{"compound": "AlSb", "space_group": "F-43m", "system": "primary knock-on antimony atom, bonded to 4 Al, 144-atom cell at 0 K, kicked along [-0.2 -1 -0.57], 29° from pointing at a bonded neighbour, on a line that passes 1.3 Å from the Al atom 2.3 Å ahead", "method": "r2SCAN molecular dynamics", "remark": "not checked against measurements; from the kinematics of one head-on collision with a free atom", "minimum H ion energy to give the threshold recoil (for any lasting damage) [eV]": 503, "minimum He ion energy to give the threshold recoil (for any lasting damage) [eV]": 133, "minimum B ion energy to give the threshold recoil (for any lasting damage) [eV]": 54.7, "minimum F ion energy to give the threshold recoil (for any lasting damage) [eV]": 35.1, "minimum Ar ion energy to give the threshold recoil (for any lasting damage) [eV]": 22.0, "minimum As ion energy to give the threshold recoil (for any lasting damage) [eV]": 17.4}